| Compound | System | Method | Remark | Result |
|---|---|---|---|---|
| gaseous Mo(PF3)3⁻ | doublet, anion of: tris(trifluorophosphine)molybdenum | ωB97X-D3(BJ) | - | E_ZPE 0.841 eV |
| gaseous CaBr | name: calcium monobromide | ωB97X-D3(BJ) | - | E_ZPE 0.019 eV; harmonic vibrational frequency 312 cm^-1 |
| gaseous MoCl2(NCMe)2 | name: bis(acetonitrile)dichloromolybdenum | ωB97X-D3(BJ) | - | E_ZPE 2.635 eV |
| gaseous ZnEt(OtBu) | name: (tert-butoxo)(ethyl)zinc | ωB97X-D3(BJ) | - | E_ZPE 5.196 eV |
| gaseous YF⁺ | doublet, cation of: yttrium monofluoride | ωB97X-D3(BJ) | - | E_ZPE 0.044 eV; harmonic vibrational frequency 704 cm^-1 |
| gaseous ZrI2⁻ | doublet, anion of: zirconium diiodide | ωB97X-D3(BJ) | a ground state's spin is unsure | E_ZPE 0.028 eV |
| gaseous Cp⁺ | triplet, cation of: cyclopentadienyl radical | ωB97X-D3(BJ) | - | E_ZPE 2.217 eV |
| gaseous BaO | name: barium monoxide | ωB97X-D3(BJ) | - | E_ZPE 0.044 eV; harmonic vibrational frequency 715 cm^-1 |